Computed values

compound; symmetry; case; theory; remark; result
covellite CuS; P63/mmc; (10-11) surface, ending in Cu (out of CuS2) over S (out of CuS) and CuS; r2SCAN; -; workfunction 5.29 eV
zinc-blende gallium monophosphide; F-43m; complex of a Cd dopant on a Ga site and a Mg dopant on a Ga site; r2SCAN; -; E(d = 5.45 Å) − E(nearest pair) for q = -2 (lowest found) -0.13 eV
monoclinic hafnium(IV) oxide; -; complex of a F dopant on an O site and a vacancy on the O sublattice; r2SCAN; at or just beyond a band edge in HSE06; (2-/3-) thermodynamic transition level above the valence band edge 4.92 eV
tetragonal HfMn2Ta(101) surface; P4/mmm; top layer a half layer of Ta, then Mn; r2SCAN; -; surface energy per unit area 2.23 J m-2
hexagonal InScZr(0001) surface; P6_3/mmc; top layer a half layer of Zr, then ScIn; r2SCAN; -; surface relaxation Δz of the outer Zr atoms (relative to the slab center, outward positive) -0.32 Å
monoclinic Ca5MgTe6; C2/m; La dopant on a Ca site, Wyckoff site 2a, (x, y, z) = (0, 0, 0), atomic chemical potentials minimizing the defect formation energy; r²SCAN+rVV10 with HSE06 band edges; -; formation energy ΔE_f with the Fermi level at the center of the bandgap -0.35 eV
monoclinic GeN4SiZn2; P2_1; vacancy on the Zn sublattice, position 2a, x/a = 0.08, y/b = 0, z/c = 0.37; DD-RSH-CAM; further charges may be stable; "(4+/1+) thermodynamic transition level above the valence band edge 0.52 eV; (4+/1+) thermodynamic transition level below the conduction band edge 4.28 eV; (1+/1-) thermodynamic transition level above the valence band edge 1.56 eV; (1+/1-) thermodynamic transition level below the conduction band edge 3.24 eV; (1-/2-) thermodynamic transition level above the valence band edge 2.20 eV; (1-/2-) thermodynamic transition level below the conduction band edge 2.61 eV"
zinc-blende indium monophosphide; -; complex of a Cd dopant on an In site and a vacancy on the In sublattice; HSE06; "Cd_In–v_In(0) can rearrange into a lower defect; the host may rearrange around Cd_In–v_In(0); Cd_In–v_In can rearrange into a lower defect; v_In(0) can rearrange into a lower defect; the host may rearrange around v_In(0); v_In can rearrange into a lower defect"; complex binding energy for Cd_In (q = -1) + V_In (q = 0) + h⁺ -> (Cd_In-V_In) (q = 0) (energy released on pairing) 2.06 eV